YbSi (Cmcm, #63), (100) in-plane biaxial strain of +2% | PBE | first-shell Yb bond distance (max.): 3.954 angstrom | strain perpendicular to the (100) plane: -1.297 %